DFT results

S substituting for Sb in SrMn2Sb2 [P-3m1] (1 in 12) was studied in DFT (r2SCAN), where its energy of substitution equals -0.61 eV.
Within hybrid DFT (HSE06), In substituting for Si in Ti5Ge2Si [Fmmm] (1 in 4) is found to have an energy of substitution of 1.72 eV.
Within vdW-DF-cx, phosphorus on the selenium site (P(Se)) (site 1 of 2) in monoclinic NbSe2Br2 [C2/m, no. 12] (site fraction 1/20) (remark: doubtful: it includes the strain energy of another functional's geometry) is found to have an energy of substitution of 0.66 eV.
Germanium on the antimony site (Ge(Sb)) in rhombohedral BaSb2B2O7 [R32, no. 155] (site fraction 1/8) was studied in r2SCAN+D3(BJ), where its energy of substitution equals 0.59 eV.
Tellurium on the antimony site (Te(Sb)) (site 2 of 2) in monoclinic Ga4As3Sb [Cm, no. 8] (site fraction 1/6) was studied in r2SCAN+D3(BJ)-ATM (remark: doubtful), where its energy of substitution equals 0.38 eV.
Within BEEF-vdW, sulfur on the fluorine site (S(F)) in tetragonal BaSrAg2Te2F2 [P4mm, no. 99] (site fraction 1/8) (remark: doubtful: it includes the strain energy of another functional's geometry) is found to have an energy of substitution of 4.52 eV.
Within PET-OMat-S (machine-learned potential), niobium on the tantalum site (Nb(Ta)) in triclinic intermetallic Ta2Mo9 [P-1, no. 2] (site fraction 1/6) is found to have an energy of substitution of 0.21 eV.
Within DFT (PBEsol), Cd substituting for Pd (5-fold site) in Ba2PtPd3Ga4 [C222] (1 in 9) is found to have an energy of substitution of 0.97 eV.
Silicon on the arsenic site (Si(As)) in orthorhombic Ba2CdAsBi [Cmc21, no. 36] (site fraction 1/6) was studied in r2SCAN+D3(BJ), where its energy of substitution equals 2.40 eV.
Within DFT (r2SCAN), fluorine on the oxygen site (F(O)) in a sheet of nickel oxide (NiO2) (site fraction 1/24) is found to have an energy of substitution of -0.86 eV.
Within DFT (PBEsol), Bi substituting for Fe in L10 NiFe [P4/mmm] (1 in 16) is found to have an energy of substitution of 1.68 eV.
Within SevenNet-l3i5+D3(BJ) (machine-learned potential), Ni substituting for Rh in AcRhH6 [R-3m] (1 in 4) is found to have an energy of substitution of 0.50 eV.
Silicon on the arsenic site (Si(As)) (next to 2 Hf, 4 Pd and 1 Ti) in monoclinic hafnium titanium palladium arsenide (Hf2TiPd4As4) [Pm, no. 6] (site fraction 1/16) was studied in r2SCAN+SOC (remark: doubtful: it includes the strain energy of another functional's geometry), where its energy of substitution equals 0.50 eV.
Co substituting for Ru (next to 7 Ru and 6 Si) in Ru5Si3 [Pbam] (1 in 20) was studied in AM05 (remark: doubtful: it includes the strain energy of another functional's geometry), where its energy of substitution equals -0.10 eV.
Gold on the zinc site (Au(Zn)) (site 3 of 5) in hexagonal intermetallic Zn15In [P-6m2, no. 187] (site fraction 1/45) was studied in DFT (r2SCAN), where its energy of substitution equals -0.62 eV.
Within OFR2, Ti substituting for Si in beta-Y2Si2O7 [C2/m] (1 in 6) (remark: doubtful: it includes the strain energy of another functional's geometry) is found to have an energy of substitution of -0.74 eV.
Zinc on the cobalt site (Zn(Co)) in monoclinic intermetallic CoPd3Ni4 [C2/m, no. 12] (site fraction 1/4) was studied in DFT (PBEsol), where its energy of substitution equals -0.89 eV.
B substituting for Al in chalcopyrite AgAlS2 [I-42d] (1 in 10) was studied in DFT (r2SCAN), where its energy of substitution equals 2.54 eV.
Sn substituting for Bi in Hf6VBi2 [P31m] (1 in 6) was studied in rev-vdW-DF2 (remark: doubtful: it includes the strain energy of another functional's geometry), where its energy of substitution equals -0.52 eV.
Within PET-OMat-S (machine-learned potential), sulfur on the bromine site (S(Br)) in tetragonal Rb2CuAuCl2Br4 [I4/mmm, no. 139] (site fraction 1/12) is found to have an energy of substitution of 1.69 eV.
Within DFT (PBEsol), Sb substituting for Te (site 1 of 2) in Zn4STe3 [Amm2] (1 in 12) is found to have an energy of substitution of 1.39 eV.
Within DFT (r2SCAN), copper on the platinum site (Cu(Pt)) in tetragonal zirconium platinum silicide (Zr2PtSi2) [P4/mbm, no. 127] (site fraction 1/6) is found to have an energy of substitution of 1.99 eV.
Lu substituting for Sr in SrWO4 [C2/c] (1 in 4) was studied in DFT (r2SCAN), where its energy of substitution equals 0.95 eV.
Within SevenNet-l3i5 (machine-learned potential), scandium on the strontium site (Sc(Sr)) in tetragonal intermetallic SrCaAg2 [P4/mmm, no. 123] (site fraction 1/8) is found to have an energy of substitution of 0.60 eV.
Within hybrid DFT (HSE06), bismuth on the antimony site (Bi(Sb)) in rhombohedral Al2AsSb [R-3m, no. 166] (site fraction 1/13) is found to have an energy of substitution of 0.29 eV.
Hg substituting for Cd (site 2 of 2) in Cd2GeSiP4 [I-4] (1 in 10) was studied in DFT (r2SCAN), where its energy of substitution equals 0.66 eV.
Zr substituting for Y (next to 1 Sc, 8 Y and 4 Zn) in Y2ScZn [P4mm] (1 in 16) was studied in SevenNet-l3i5 (machine-learned potential), where its energy of substitution equals 0.47 eV.
Within DFT (PBEsol), carbon on the arsenic site (C(As)) (site 1 of 2) in monoclinic RuAsSe [P21, no. 4] (site fraction 1/12) (remark: doubtful) is found to have an energy of substitution of 3.83 eV.
Hydrogen on the oxygen site (H(O)) in orthorhombic Ba3SiO [Imma, no. 74] (site fraction 1/6) was studied in AM05, where its energy of substitution equals 4.88 eV.
Within r2SCAN+rVV10, Si substituting for C (6-fold site) in UCrC2 [Pnma] (1 in 16) is found to have an energy of substitution of 2.37 eV.
Al substituting for Ge in CuIrGeS4 [Imma] (1 in 4) was studied in r2SCAN+rVV10, where its energy of substitution equals -1.54 eV.
Within DFT (PBEsol), titanium on the scandium site (Ti(Sc)) in rhombohedral scandium carbide (Sc3C2) [R-3c, no. 167] (site fraction 1/18) is found to have an energy of substitution of -0.13 eV.